Simulation summary

Ca1 Cl12 Sn5 (space group C2/m)
functional: r2SCAN+rVV10
mean Bader charge on calcium atoms: 1.60 e
mean Bader charge on tin atoms: 1.35 e
mean Bader charge on chlorine atoms: -0.69 e

As1 La5 Pb3 (space group P63/mcm)
functional: r²SCAN
ε2^inter(0.5 eV): 25
ε2^inter(0.75 eV): 28
ε2^inter(1 eV): 28
ε2^inter(1.25 eV): 15
ε2^inter(1.5 eV): 14
ε2^inter(2 eV): 17